- isolated Au_ad on Rh(111) (biaxial tension, ε = 3%): RPBE (remark: the same calculation in r2SCAN+rVV10 missed its lab check on metal adatoms) adsorption energy from the free atom (negative if bound) -2.503 eV
- HfF4(-111), reaction Hf* + 4 F* + 4 C2H6(g) → Hf vacancy + Hf(C2H5)4(g) + 4 HF(g) at a top Hf atom (originally bonded to 6 F), 1.78 nm² cell: rev-vdW-DF2//r2SCAN+rVV10 (remark: r2SCAN+rVV10 missed its lab check on which materials etch) overall reaction energy per atom removed 12.24 eV